Calculations on the etch step *PtO + *O → PtO2(g) (the Pt is an adatom, and takes O from the terrace) on Pt(111) whose terrace holds 0.9 O atoms per nm² (1.07 nm² cell) with r²SCAN+rVV10 (remark: its electronic state is in doubt) yield an interatomic Pt-O distance in the activated complex (bond made by the reaction) of 2.38 Å, a Pt-O distance at the transition state, a bond that the reaction breaks, shorter of two of 2.03 Å, a Pt-O distance at the transition state, a bond that the reaction breaks, longer of two of 2.46 Å and a lower bound on the imaginary frequency of the transition state of 290 cm-1.